Calculated properties

At the r²SCAN level, Ga2Sc6C (Fm-3m) shows a formation energy of -0.58 eV/atom.

According to r²SCAN, Ag2MgSr2 (P4/mbm) has a formation energy of -0.23 eV/atom.

According to r²SCAN, La6CuGa5 (Cmmm) has a formation energy of -0.52 eV/atom.

According to r²SCAN, Al3Ca2Si4 (Cmc2_1) has a formation energy of -0.17 eV/atom.

At the r²SCAN level, SnWNb6 (Pm-3) shows a formation energy of -0.13 eV/atom.

At the r²SCAN level, CoYGe (Pnma) shows a formation energy of -0.63 eV/atom.

At the r²SCAN level, Rh4Zn2GaSn (P4/mmm) shows a formation energy of -0.61 eV/atom.

At the r²SCAN level, BiMg23La6 (Fm-3m) shows a formation energy of -0.21 eV/atom.

According to r²SCAN, Al2ZnPd9 (P4/mmm) has a formation energy of -0.51 eV/atom.

At the r2SCAN+U level, VBe2BaF8 (R-3) shows a formation energy of -3.60 eV/atom.

According to r²SCAN, ThSrN2 (R-3m) has a formation energy of -1.53 eV/atom.

According to r2SCAN+rVV10, ZnLaCl5 (C2/c) has a formation energy of -2.12 eV/atom.

At the r²SCAN level, CrNi3Se2S2 (Cmm2) shows a formation energy of -0.49 eV/atom.

According to r²SCAN, Mo2SbSe2 (P21/m) has a formation energy of -0.42 eV/atom.

At the r2SCAN+rVV10 level, Mg2Te3 (C2/c) shows a formation energy of -0.76 eV/atom.

According to r2SCAN+rVV10, C6H9ClN2 (P-1) has a formation energy of -0.10 eV/atom.

According to r2SCAN+rVV10, Sc5YSb6 (C2/m) has a formation energy of -1.17 eV/atom.

According to r²SCAN, Ru2GeSb (Pmc2_1) has a formation energy of -0.16 eV/atom.

At the r²SCAN level, InCuGd (P-62m) shows a formation energy of -0.46 eV/atom.

At the r2SCAN+U level, RbFeSe2O8 (P321) shows a formation energy of -1.19 eV/atom.

At the r²SCAN level, Hf3Al3N (Fd-3m) shows a formation energy of -0.87 eV/atom.

According to r²SCAN, orthorhombic Sn2Ni3 has a formation energy of -0.21 eV/atom. In experiments on Sn2Ni3 (phase not stated), the formation enthalpy is -157 kJ/mol (298 K).

According to r²SCAN, NbTi2C3 (Pnma) has a formation energy of -0.90 eV/atom.

According to r²SCAN, ScSbO4 (P2_1/c) has a formation energy of -2.56 eV/atom.